At the LAK on r2SCAN geometries level, an O atom (bonded to 1 In, 1 Ga and 2 Zn at 1.93 to 2.17 Å) in low-density a-InGaZnO4 (ρ = 4.75 g/cm³) (quenched structure 7, no defects) (remark: such values missed their lab check; a learned potential made the glass) shows an electric quadrupole coupling constant C_Q of the O-17 nucleus of 2.59 MHz.
According to r2SCAN, an O atom (of a hydroxyl; neighbours In at 2.23 Å (which has 6 O), In at 2.31 Å (6 O), In at 2.32 Å (7 O); H at 0.981 Å; 0.98 Å from the defect) at interstitial H (charge -1; as a hydroxyl; nearest metals In at 2.5 Å, In at 2.6 Å, In at 2.7 Å, Zn at 2.8 Å and In at 2.8 Å) in amorphous oxide with a metal composition of In:Ga:Zn = 3:1:1 (remark: such values missed their lab check; a learned potential made the glass; metals trap two of the electrons, and in HSE06 such forms are almost never as stable as charge +1; includes a lasting rearrangement of the glass) has an electric quadrupole coupling constant C_Q of the O-17 nucleus of -4.78 MHz and an electric field gradient asymmetry parameter of 0.47.
At the HSE06 on r2SCAN geometries level, an O atom (bonded to 4 In at 2.10 to 2.32 Å) (the lower in coupling of 2 such) in amorphous form of In2O3 (quenched structure 3, no defects) (remark: such values missed their lab check; a learned potential made the glass) shows an electric quadrupole coupling constant C_Q of the O-17 nucleus of -2.62 MHz.
At the HSE06 on r2SCAN geometries level, an O atom (bonded to 4 In; 3.51 Å from the defect) at interstitial H (charge -1; as a hydroxyl; nearest metals In at 2.6 Å, In at 2.7 Å, In at 2.8 Å, In at 2.9 Å and In at 3.1 Å) in amorphous In-Ga-O with In:Ga = 3:1 (remark: such values missed their lab check; a learned potential made the glass; it may ionize in a larger cell; metals trap two of the electrons, and in HSE06 such forms are almost never as stable as charge +1; the sign means little, as η is near 1) shows an electric quadrupole coupling constant C_Q of the O-17 nucleus of -2.20 MHz.